## VWO5 in Pmn21
CHGNet 0.3.0 (machine-learned potential) results
bulk modulus K: 115 GPa